{"compound": "a free-standing (001) film of 3 cation layers cut from polar orthorhombic (Pca21) Hf0.5Zr0.5O2", "system": "polar axis c, Hf and Zr in alternate planes, 1×2 cell, with 1 × (O²⁻ added on the positive face and O²⁻ taken off on the negative face) per 53 Å² cell", "method": "HSE06 on r2SCAN+rVV10 geometries", "remark": "not checked against measurements; it may have no barrier to the lower form; only metastable", "surface energy σ (mean of both faces) [J/m^2]": 1.84, "relative energy ΔE referenced to monoclinic P21/c bulk [meV per cation]": 1081.3, "vacuum level offset ΔE_vac (positive polar face minus negative polar face) [eV]": 0.83}